DFT results

Formula, Symmetry, Functional, Square root of the 1D mean-square displacement of Al at 0 K [pm], Square root of the 1D mean-square displacement of Al at 300 K [pm], Square root of the 1D mean-square displacement of P at 0 K [pm], Square root of the 1D mean-square displacement of P at 300 K [pm], Square root of the 1D mean-square displacement of Ga at 0 K [pm], Square root of the 1D mean-square displacement of Ga at 300 K [pm]
Ga7AlP8, "F-43m, cubic", DFT-r2SCAN, 5.0, 8.1, 4.6, 7.6, 4.2, 8.2